Computed values

## Ta5VIr2 (P-4m2)
r2SCAN meta-GGA results
volume: 16 Å³/atom

## Y$_{4}$Pt$_{2}$O (P2$_{1}$/m, #11)
r2SCAN meta-GGA results
lightness (L*): 74
CIELAB red-green coordinate a*: 4
b* coordinate in CIELAB colour space: 16
C* (CIELAB color): 17

## Ba$_{2}$ZrOSe$_{3}$ (Immm, #71)
r²SCAN+rVV10 results
absolute value of the nuclear quadrupole coupling constant of zirconium: 94.6 MHz
highest pure quadrupole resonance frequency of zirconium: 28.4 MHz
V$_{zz}$(O): -2.29 ×10²¹ V/m²
η of the EFG at O: 0.27
absolute value of the nuclear quadrupole coupling constant of oxygen: 1.42 MHz
highest pure quadrupole resonance frequency of oxygen: 0.419 MHz

## Cs$_{2}$KNiBr$_{6}$ (P$\bar{3}$m1, #164)
r²SCAN+U+rVV10 results
calculated bandgap energy: 0.0 eV